Computed values

- free-standing Hf0.5Zr0.5O2 slab (parent phase: polar orthorhombic Pca21, orientation: (001), cation layers: 6), alternating hafnium and zirconium planes, polar c axis, 2 H2O taken up for every 26 Å² of each face, faces designated by the polarization as cut: HSE06 on r2SCAN+rVV10 geometries (remark: not checked against measurements; the film left that phase as it relaxed, and what it became depends on the search) slab energy in excess of the bulk crystal and free H2O at 0 K, divided by the total area of both surfaces -0.160 J m⁻², energy measured from the monoclinic (P21/c) bulk and a reservoir of free H2O at 0 K 23.2 meV per cation
- a free-standing (111) film of 2 cation layers cut from polar orthorhombic (Pca21) HfO2, polar axis c, with 4 × (O replaced by 2 F) on each face per 45 Å² cell: one-shot HSE06 on r2SCAN+rVV10 orbitals and geometries (remark: not checked against measurements; includes the effect of the field from its faces' net charge; it may have no barrier to the lower form; only metastable) area-normalized excess energy ΔE/2A (average of both faces, relative to the crystal and free HF and H2O at 0 K) -0.612 J m⁻², relative energy (references: monoclinic P21/c bulk, free HF and free H2O, 0 K) -357.0 meV per cation, energy of the exchange reaction between the bare film and HF, evolving H2O, per O replaced by 2 F (negative if exothermic) -1.290 eV
- a free-standing (100) film of 6 cation layers cut from polar orthorhombic (Pca21) ZrO2, polar axis c, in-plane lattice relaxed, with areas as cut, bare: r2SCAN on r2SCAN+rVV10 geometries (remark: not checked against measurements; the film left that phase as it relaxed, and what it became depends on the search) surface excess energy per unit area relative to the parent crystal, averaged over both sides 0.986 J m⁻², total energy relative to the bulk m-phase (P21/c) 314.0 meV per cation